Simulation summary

Mo$_2$RhCu [Pmmm, no. 47] by HISS -> DOS within ~0.2 eV of E$_F$ 0.511 states/eV per atom, average Fermi velocity 5.523 10⁵ m/s
AuSb [P2$_1$/m, no. 11] by rev-vdW-DF2 -> DOS within ~0.2 eV of E$_F$ 0.438 states/eV per atom, average Fermi velocity 10.44 10⁵ m/s
Zr$_2$AlC MAX phase by HISS+SOC -> DOS within ~0.2 eV of E$_F$ 0.235 states/eV per atom
Ti$_2$Mg [I4/mmm, no. 139] by GGA-PBEsol -> DOS within ~0.2 eV of E$_F$ 0.609 states/eV per atom, average Fermi velocity 2.631 10⁵ m/s
Sn$_3$SSe$_3$Te$_2$ [P3m1, no. 156] by rev-vdW-DF2 -> DOS within ~0.2 eV of E$_F$ 0.270 states/eV per atom, G$_H$ 12.38 GPa, E$_{VRH}$ 32.57 GPa, elastic tensor component C$_{11}$ 71.33 GPa, elastic tensor component C$_{12}$ 25.77 GPa, elastic tensor component C$_{13}$ 23.26 GPa
ZrVAg [P4/nmm, no. 129], at a pressure of 2.5 GPa by WC -> DOS within ~0.2 eV of E$_F$ 0.815 states/eV per atom
MgAl$_2$Ge$_2$ [P$\bar{3}$m1, no. 164] by HSE06 -> DOS within ~0.2 eV of E$_F$ 0.078 states/eV per atom
Mg$_2$ScSn [P4/mmm, no. 123], -1.2% isotropic strain within the (001) plane by vdW-DF-cx -> DOS within ~0.2 eV of E$_F$ 0.372 states/eV per atom, average Fermi velocity 6.394 10⁵ m/s, strain energy per atom 3.023 meV per atom, mean in-plane stress σ$_∥$ (positive = tensile) -1.855 GPa
MgTi$_3$N [Pm$\bar{3}$m, no. 221] by N12 -> DOS within ~0.2 eV of E$_F$ 0.619 states/eV per atom, polarization-averaged intraband plasma energy 3.068 eV, mean ρ$_0$ × λ over crystal directions 15.71 10⁻¹⁶ Ω m²
Sr$_2$RuZnO$_6$ [C2/m, no. 12] by GGA-PBEsol -> DOS within ~0.2 eV of E$_F$ 0.435 states/eV per atom, spin polarisation of the electronic states near the Fermi level 93.70 %, G$_H$ 27.78 GPa, E$_{VRH}$ 78.40 GPa, highest spin moment of any atom 1.060 Bohr magnetons, ν$_{VRH}$ 0.411
V$_2$Mo [P$\bar{3}$m1, no. 164] by TM -> DOS within ~0.2 eV of E$_F$ 1.212 states/eV per atom, average Fermi velocity 3.243 10⁵ m/s
YCd$_5$ [F$\bar{4}$3m, no. 216] by optPBE-vdW -> DOS within ~0.2 eV of E$_F$ 0.497 states/eV per atom